Computed values

Compound & Symmetry & Case & Method & Remark & Result \\
\hline
Sn4Se5S3 & Cm & under biaxial strain of +2% in the (010) plane & PET-MAD-S 1.6 (machine-learned potential) & - & volume 26.5 Å³ per atom \\
TiFeCoNi & P4mm & - & WC & doubtful: it includes the strain energy of another functional's geometry & formation energy -0.18 eV per atom \\
NiPt & P-6m2 & - & DFT (PBEsol) & - & volume 13.0 Å³ per atom \\
CoZn & P-6m2 & - & SCAN & - & magnetic moment 0.88 μB per atom \\